| Compound | Space group | Method | Net moment [μB per atom] |
|---|---|---|---|
| NaLiF2 | P-4m2 | r²SCAN+rVV10 | 0.00 |